{"compound": "non-crystalline InGaZnO4", "system": "O atom (neighbours Ga at 1.93 Å (which has 5 O), In at 2.05 Å (5 O), In at 2.10 Å (6 O), Zn at 2.34 Å (5 O)), pristine structure from quench run 1, 1 eV line broadening, absolute energy scale set by the measured peak of ZnO", "method": "r2SCAN with half a core hole", "remark": "not checked against measurements; a learned potential made the glass", "O K-edge absorption cross section at the 1st of 2 peaks [Mb]": 0.97, "cross section at the 2nd of 2 maxima in the O K-edge NEXAFS [Mb]": 0.95}